Simulation summary

crystal	symmetry	case	functional	result	expt.
AlNbO4	P21/c	-	PW91	calculated lowest direct band-gap energy E_dir 1.985 eV	-
Y4GaN5	R-3m	-	MACE-MPA-0 (machine-learned potential)	C44 71.74 GPa; Voigt-Reuss-Hill Poisson ratio ν_VRH 0.314; longitudinal wave velocity of the polycrystalline aggregate 6.366 km/s; polycrystalline transverse sound velocity 3.317 km/s; θ_D from elastic constants 461.4 K	-
alpha-BaSnP2O8	-	-	DFT-PBE	electron effective mass 0.70 mₑ	-
MnB2	P6/mmm	(0001)-plane biaxial strain: -1.6%	DFT (LDA)	magnetic moment per atom 0.00 μB/atom	unstrained MnB2 (AlB2 type, P6/mmm): saturation moment per atom = 0.0833 μB (bulk magnetic measurements)